Computed values

C15H16N4O2 (space group Cc) by r2SCAN+rVV10 -> average partial charge on carbon by Bader partitioning 0.39 e, average partial charge on hydrogen by Bader partitioning 0.12 e, average partial charge on oxygen by Bader partitioning -1.26 e, average partial charge on nitrogen by Bader partitioning -1.31 e